## wurtzite GaN alloyed with Mg and Ti at 4.17% and 4.17% of the cation sites, respectively, zero stress, one Ga₄₄Mg₂Ti₂N₄₈ special quasirandom structure (SQS), single-domain
r2SCAN+rVV10 results
remark: not checked against measurements
elastic constant C11: 348 GPa
elastic constant C12: 136 GPa
elastic constant C13: 102 GPa
elastic constant C33: 375 GPa
elastic constant C44: 92 GPa

## Rh/Rh(111), single adatom at a B-type step with alternating Rh and Mn edge atoms
PBEsol results
remark: the adatom is metastable, as it's lower once it enters or rearranges the surface; the added element's arrangement is assumed
energy at the lower step edge relative to the terrace: -0.997 eV